Calculated properties

Within HSEsol, a 2D slab of MoSeTe (space group P63mc) (2 ML) (remark: doubtful) is found to have a VBM depth below vacuum of 5.93 eV.